1. YLuAl2 in P4/mmm: HSE06 volume 22.5 Å³ per atom
2. IrRhPt10 in I4/mmm, (001) plane strained biaxially by +3%: r2SCAN volume 15.3 Å³ per atom